Simulation summary

[r2SCAN] EuZnSi in P63/mmc, (10-12) surface, ending in ZnSi over 2 Eu: specific surface energy = 1.02 J m-2